First-principles data

(110) ZnF2, reaction Zn(acnac)* + F* + Hacnac(g) → Zn(acnac)2* + HF(g) (acnac = 4-iminopent-2-en-2-olate) at a top Zn atom (originally bonded to 5 F), in-plane supercell area: 1.65 nm2 / r2SCAN+rVV10 (remark: not checked against measurements; a state may be metastable) / reaction energy of the ligand's uptake: 0.53 eV
bare a-Al2O3 slab, reaction AlCl3* + NH3(g) → AlCl3(NH3)* at a top Al atom (originally bonded to 3 O), in-plane supercell area: 1.11 nm2 / rev-vdW-DF2//r2SCAN+rVV10 (remark: not checked against measurements; a state may be metastable; one patch of a glass that a learned potential made) / reaction energy of the ligand's uptake: -1.01 eV
NiCl2(10-14) + 1 NiCl2 unit, reaction NiBr* + Cl* + HBr(g) → NiBr2* + HCl(g) at the added Ni atom (originally bonded to 4 Cl), in-plane supercell area: 1.44 nm2 / rev-vdW-DF2//r2SCAN+rVV10 (remark: not checked against measurements; its electronic state is in doubt) / reaction energy of the ligand's uptake: -0.08 eV
amorphous SiO2 with a free OH coverage of 1.4 per nm², reaction Si(SCH3)2* + CH3SH(g) → Si(SCH3)3* + H* (on O) at a top Si atom (originally bonded to 4 O), in-plane supercell area: 1.45 nm2 / RPBE//r2SCAN+rVV10 (remark: not checked against measurements; a state is an ion pair, not a neutral adsorbed molecule; a state may be metastable; another Si also takes a fifth neighbour, which the equation doesn't show; one patch of a glass that a learned potential made; the site is in a strained three-membered ring; the surface is metastable, as it has a lower form) / reaction energy of the ligand's uptake: -0.32 eV
ScF3(100) at its fivefold site, reaction Sc(CF3COO)* + F* + CF3COOH(g) → Sc(CF3COO)2* + HF(g) at a top Sc atom (originally bonded to 5 F), 1.62 nm² cell / ωB97M-V//r2SCAN+rVV10 (remark: not checked against measurements; a state may be metastable; includes a rearrangement of the surface) / reaction energy of the ligand's uptake: -0.20 eV
(110) CuCl, reaction Cu* + Cl* + Hacac(g) → Cu(acac)* + HCl(g) at a top Cu atom (originally bonded to 3 Cl), in-plane supercell area: 1.60 nm2 / HSE06-D3(BJ)//r2SCAN+rVV10 (remark: not checked against measurements; the whole slab distorted, so it may not be the real surface) / reaction energy of the ligand's uptake: 0.88 eV
3/4-ML F-covered GaN(0001) (ML = one F per top Ga), reaction GaBr2* + F* + HBr(g) → GaBr3* + HF(g) at a top Ga atom (originally bonded to 3 N and 3 F), in-plane supercell area: 1.40 nm2 / rev-vdW-DF2//r2SCAN+rVV10 (remark: not checked against measurements; a state may be metastable; the polar slab has an unscreened field) / reaction energy of the ligand's uptake: -0.49 eV
(111) SrF2, reaction Sr(acnac)* + F* + Hacnac(g) → Sr(acnac)2* + HF(g) (acnac = 4-iminopent-2-en-2-olate) at a top Sr atom (originally bonded to 7 F), in-plane supercell area: 1.29 nm2 / ωB97M-V//r2SCAN+rVV10 (remark: not checked against measurements) / reaction energy of the ligand's uptake: 0.69 eV
(110) facet of α-PdCl2, reaction Pd* + Cl* + HNMe2(g) → Pd(NMe2)* + HCl(g) at a top Pd atom (originally bonded to 4 Cl), in-plane supercell area: 1.55 nm2 / HSE06-D3(BJ)//r2SCAN+rVV10 (remark: not checked against measurements) / reaction energy of the ligand's uptake: 0.00 eV
GaF3(01-12) at its fivefold site, reaction Ga* + CH3CN(g) → Ga(CH3CN)* at a top Ga atom (originally bonded to 5 F), in-plane supercell area: 2.01 nm2 / rev-vdW-DF2//r2SCAN+rVV10 (remark: not checked against measurements) / reaction energy of the ligand's uptake: -1.65 eV
(11-20) facet of α-AlF3, reaction AlBr* + F* + HBr(g) → AlBr2* + HF(g) at a top Al atom (originally bonded to 5 F), in-plane supercell area: 1.39 nm2 / r2SCAN+rVV10 (remark: not checked against measurements; a state may be metastable) / reaction energy of the ligand's uptake: 0.79 eV
(111) surface of β-PbF2, reaction Pb(HCOO)* + F* + HCOOH(g) → Pb(HCOO)2* + HF(g) at a top Pb atom (originally bonded to 7 F), in-plane supercell area: 1.35 nm2 / RPBE//r2SCAN+rVV10 (remark: not checked against measurements; may include a rearrangement of the surface) / reaction energy of the ligand's uptake: 0.97 eV